Computed values

vdW-DF3-opt1 gives Ca5Ga4Pb in P4/mmm, no. 123 (remark: doubtful: it includes the strain energy of another functional's geometry) a formation energy from the elements of -0.52 eV/atom.
RPA@PBEsol predicts that W2CrMn in Fm-3m (remark: doubtful: it includes the strain energy of another functional's geometry) has a formation energy from the elements of 0.11 eV/atom.
MS-PBEl gives Cs5CoSeO2 in P4/mmm, no. 123 a formation energy from the elements of -1.02 eV/atom.
DFT-r2SCAN gives TaNi6Si in P4/mmm, no. 123 a formation energy from the elements of -0.36 eV/atom.